Within r2SCAN, InPd<sub>2</sub>Mg<sub>3</sub> (P4/mmm, tetragonal) is found to have a formation energy of -0.55 eV per atom. Cu<sub>4</sub>SrBa<sub>3</sub> (P3m1, trigonal) was studied in r2SCAN+rVV10, where its formation energy equals -0.02 eV per atom. Ti2PdZn3 (Fmmm) was studied in r2SCAN, where its formation energy equals -0.35 eV per atom. Within r2SCAN, CuAgAuZn2 (Cmcm) is found to have a formation energy of -0.11 eV per atom. CaMg3Pd2 (P6/mmm) was studied in r2SCAN, where its formation energy equals -0.50 eV per atom. Within r2SCAN, In<sub>2</sub>Ca<sub>3</sub>Ge<sub>3</sub> (Cmcm, orthorhombic) is found to have a formation energy of -0.53 eV per atom. RbYSe<sub>2</sub>O<sub>8</sub> (P-3m1, trigonal) was studied in r2SCAN, where its formation energy equals -1.68 eV per atom. LaPSe (Pnma) was studied in r2SCAN+rVV10, where its formation energy equals -1.80 eV per atom. Within r2SCAN, Hf3Ru4Ge (Pmmm) is found to have a formation energy of -0.73 eV per atom. ZnHgSe<sub>2</sub> (Pnma, orthorhombic) was studied in r2SCAN+rVV10, where its formation energy equals -0.39 eV per atom. Within r2SCAN, AuPdCa<sub>2</sub> (P4/mmm, tetragonal) is found to have a formation energy of -0.75 eV per atom. Within r2SCAN+rVV10, Ag<sub>2</sub>Y<sub>2</sub>Te<sub>3</sub>Se (Cm, monoclinic) is found to have a formation energy of -1.16 eV per atom. Within r2SCAN, Al<sub>3</sub>Zn<sub>8</sub>Ag<sub>2</sub> (P2/m, monoclinic) is found to have a formation energy of 0.06 eV per atom. Within r2SCAN+U+rVV10, MnInGaBr4 (P21/m) is found to have a formation energy of -0.83 eV per atom. SnFeMnTi (F-43m, cubic) was studied in r2SCAN, where its formation energy equals -0.18 eV per atom. C15H16N4O4 (C2221) was studied in r2SCAN+rVV10, where its formation energy equals -0.22 eV per atom. C4H4N4O2Zn (P21/c) was studied in r2SCAN+rVV10, where its formation energy equals -0.33 eV per atom. Tl<sub>6</sub>SeI<sub>2</sub>Br<sub>2</sub> (C2/m, monoclinic) was studied in r2SCAN+rVV10, where its formation energy equals -0.68 eV per atom. Within r2SCAN, DyPdGe (Pmmn) is found to have a formation energy of -1.07 eV per atom. AlMg<sub>6</sub>Ca (Amm2, orthorhombic) was studied in r2SCAN, where its formation energy equals 0.00 eV per atom. HfFeC (P-62m) was studied in r2SCAN, where its formation energy equals -0.28 eV per atom. CuPdRu<sub>2</sub>Sc<sub>4</sub> (R-3m, rhombohedral) was studied in r2SCAN, where its formation energy equals -0.64 eV per atom. Au<sub>3</sub>Pd<sub>2</sub>Ba (P6/mmm, hexagonal) was studied in r2SCAN, where its formation energy equals -0.55 eV per atom. Within r2SCAN, V<sub>2</sub>Sc<sub>2</sub>C<sub>3</sub> (C2/m, monoclinic) is found to have a formation energy of -0.67 eV per atom. Within r2SCAN, Ir<sub>3</sub>Nb (Pm-3m, cubic) is found to have a formation energy of -0.68 eV per atom. Ga<sub>4</sub>CuIr (I4<sub>1</sub>/amd, tetragonal) was studied in r2SCAN, where its formation energy equals -0.27 eV per atom. Within r2SCAN, ZnCm<sub>6</sub>Si<sub>2</sub>S<sub>14</sub> (P3, trigonal) is found to have a formation energy of -1.78 eV per atom. NpMgAg<sub>2</sub>S<sub>4</sub> (P2/m, monoclinic) was studied in r2SCAN, where its formation energy equals -1.13 eV per atom. Within r2SCAN, InWTi<sub>2</sub> (P4/mmm, tetragonal) is found to have a formation energy of -0.22 eV per atom. AlGaHf<sub>4</sub>N<sub>2</sub> (P-6m2, hexagonal) was studied in r2SCAN, where its formation energy equals -1.19 eV per atom. AlCuLa<sub>4</sub> (P2<sub>1</sub>/m, monoclinic) was studied in r2SCAN, where its formation energy equals -0.19 eV per atom. AgPdMg<sub>3</sub> (Cmcm, orthorhombic) was studied in r2SCAN, where its formation energy equals -0.38 eV per atom.